Calculated properties

Compound & Functional & Remark & Result \\
\hline
LaInO3/BaZrO3 on LaInO3(001) & a dielectric-dependent hybrid + SOC & this method failed a lab check: barrier for electrons & CBO (BaZrO₃ − LaInO₃) -0.004 eV \\
Pnma TiB(001) on Fm-3m Pd(100) & r2SCAN+rVV10 & - & work of interfacial separation 5.06 J/m2; shortest interatomic distance across the interface 2.13 angstrom; work function difference (TiB minus Pd) -1.57 eV \\
SrGa₄ (112) (I4/mmm)/MgB₄ (101) (Pnma) & r2SCAN+rVV10 & this method failed a lab check: work of separation & work of interfacial separation 1.88 J/m2 \\
AlN (0001̄) with an AuCu₃ overlayer & r2SCAN meta-GGA & - & interfacial energy 1.92 J/m2 \\